SrLa5Au6 (space group Cmmm) by r2SCAN+SOC (remark: doubtful: it includes the strain energy of another functional's geometry) => formation enthalpy -0.85 eV atom⁻¹
Hg4N2ICl (space group P63/mmc) by DFT (LDA) (remark: doubtful) => hole eff. mass (directional harmonic avg.) 0.800 m₀
GeBi2Te4 (space group R-3m), Rh(Ge), 1 in 4 by SevenNet-l3i5 (machine-learned potential) (remark: doubtful: it includes the strain energy of another functional's geometry) => substitution energy E_sub -0.21 eV
(0 0 1)-oriented HfSn2GeO8 surface (space group Immm), 10.0 Å film by LAK => electron affinity (EA) 5.63 eV